compound, symmetry, system, theory, result
Ni7Ge4, P-6m2, "neutral Ni vacancy (site 1 of 4), 33-atom cell", MVS, density of states within about 0.4 eV of the Fermi level 0.534 states/eV per atom
Fe4CoB2Si, Fmmm, "P substituting for B, 1-in-8 replacement", HSE06, density of states within about 0.4 eV of the Fermi level 0.287 states/eV per atom; spin polarisation near the Fermi level -35.71 %; net spin moment of the cell 45.13 μB; largest spin moment on one atom 2.822 μB
Mn3FeAl4, P4/mmm, "Co substituting for Fe, 1 in 4", PBEsol, density of states within about 0.4 eV of the Fermi level 0.750 states/eV per atom; spin polarisation near the Fermi level -22.11 %; largest spin moment on one atom 2.188 μB
Co8NiPt2, Cm, -, r2SCAN, density of states within about 0.4 eV of the Fermi level 0.841 states/eV per atom; spin polarisation near the Fermi level -69.93 %; largest spin moment on one atom 2.054 μB; energy of mixing from Co8Ni3 and Co8Pt3 in the C2/m structure 2.440 meV/atom